{"compound": "CdI2-type HfSe2", "method": "rev-vdW-DF2", "hole mass (harmonic mean over directions) [m_e]": 0.280}
{"compound": "MgCd2HgS4", "space_group": "P3m1", "method": "DFT-PBEsol", "hole mass (harmonic mean over directions) [m_e]": 0.307, "shear modulus (Hill average) [GPa]": 16.86, "Young's modulus (Hill average) [GPa]": 46.25, "elastic constant C11 [GPa]": 84.41, "elastic constant C12 [GPa]": 52.01}
{"compound": "Ga2F3", "space_group": "C2/m", "method": "DFT-r2SCAN", "remark": "doubtful", "hole mass (harmonic mean over directions) [m_e]": 1.730}
{"compound": "KLaSn2O6", "space_group": "I-42m", "system": "-1% biaxial strain in the (001) plane", "method": "DFT-PBEsol", "remark": "doubtful", "hole mass (harmonic mean over directions) [m_e]": 1.394}
{"compound": "ordered La2Si0.5Ge0.5Br2", "space_group": "P2/m", "system": "[100], [010] shear strain component = +2.4%", "method": "r2SCAN+D3(BJ)", "remark": "doubtful", "hole mass (harmonic mean over directions) [m_e]": 0.910}
{"compound": "stolzite (WPbO4)", "method": "DFT-r2SCAN", "hole mass (harmonic mean over directions) [m_e]": 1.424}
{"compound": "Ga4Al3Sb4As3", "space_group": "Imm2", "method": "TASK", "hole mass (harmonic mean over directions) [m_e]": 0.183}
{"compound": "C4H7BrINO2", "space_group": "Cc", "method": "DFT-r2SCAN", "remark": "doubtful", "hole mass (harmonic mean over directions) [m_e]": 2.929}
{"compound": "pyrite-type GeN2", "method": "DFT-PBEsol", "remark": "doubtful", "hole mass (harmonic mean over directions) [m_e]": 0.486}
{"compound": "CdZn5SiO8", "space_group": "Immm", "method": "DFT-PBEsol", "remark": "doubtful", "hole mass (harmonic mean over directions) [m_e]": 0.795}
{"compound": "Zn5MgSe2Te4", "space_group": "P3m1", "system": "under biaxial strain of +1.2% in the (0001) plane", "method": "GLLB-SC", "hole mass (harmonic mean over directions) [m_e]": 0.318}
{"compound": "Tl3SeO4F", "space_group": "I4/mcm", "system": "+1.2% uniaxial strain along [001]", "method": "DFT-PBEsol", "hole mass (harmonic mean over directions) [m_e]": 0.840, "energy relative to the unstrained cell [meV/atom]": 0.163, "uniaxial stress, positive in tension [GPa]": 0.323}
{"compound": "Ta2SrO6", "space_group": "C2/m", "system": "ε_biax = +1.5% in the (100) plane, all other strains zero", "method": "BEEF-vdW", "hole mass (harmonic mean over directions) [m_e]": 1.497, "energy relative to the unstrained cell [meV/atom]": 4.251, "mean in-plane stress, positive in tension [GPa]": 3.214}
{"compound": "MgHgZn2S4", "space_group": "I-42m", "method": "HLE17", "hole mass (harmonic mean over directions) [m_e]": 0.594}
{"compound": "ordered Sc0.25Ga0.5Al0.25N", "space_group": "Pm", "method": "DFT (LDA)", "remark": "doubtful", "hole mass (harmonic mean over directions) [m_e]": 0.644}
{"compound": "α-AgGaO2", "space_group": "R-3m", "system": "+2.25% biaxial strain in the (0001) plane", "method": "WC", "hole mass (harmonic mean over directions) [m_e]": 0.893, "energy relative to the unstrained cell [meV/atom]": 10.79, "mean in-plane stress, positive in tension [GPa]": 6.267}
{"compound": "Lu2CCl2", "space_group": "P-3m1", "system": "in the unit cell of Sc2CCl2", "method": "DFT (LDA)", "hole mass (harmonic mean over directions) [m_e]": 0.862}
{"compound": "SrNa2Se2", "space_group": "P-3m1", "system": "under biaxial strain of +1% in the (11-20) plane", "method": "GLLB-SC", "remark": "doubtful", "hole mass (harmonic mean over directions) [m_e]": 0.917}
{"compound": "CuAg2PO4", "space_group": "P1", "system": "+1.6% [001] uniaxial strain, lateral dimensions fixed", "method": "LAK", "hole mass (harmonic mean over directions) [m_e]": 2.900}
{"compound": "TaScO4", "space_group": "P2_1", "system": "[100], [010] shear strain component = +4.5%", "method": "DFT-PBEsol", "remark": "doubtful", "hole mass (harmonic mean over directions) [m_e]": 3.413}
{"compound": "V2OH2F2", "space_group": "C2/c", "method": "DFT-PBEsol", "remark": "doubtful", "hole mass (harmonic mean over directions) [m_e]": 4.618}
{"compound": "FeLiF6", "space_group": "R-3", "method": "PBEsol+SOC", "remark": "doubtful", "hole mass (harmonic mean over directions) [m_e]": 8.673}
{"compound": "cubic perovskite SrSiO3", "system": "under biaxial strain of -1% in the (001) plane", "method": "rSCAN", "remark": "doubtful", "hole mass (harmonic mean over directions) [m_e]": 0.932}
{"compound": "C4H6N6Se3", "space_group": "C2/c", "method": "rVV10", "hole mass (harmonic mean over directions) [m_e]": 1.474, "shear modulus (Hill average) [GPa]": 10.03, "Young's modulus (Hill average) [GPa]": 25.27, "Poisson's ratio (Hill average)": 0.259}